revTPSS run on rhombohedral indium gallium magnesium oxide (InGaMgO4) (#160), (0001) biaxial strain, ε = -1.6% finished: CBM effective mass = 0.24 m0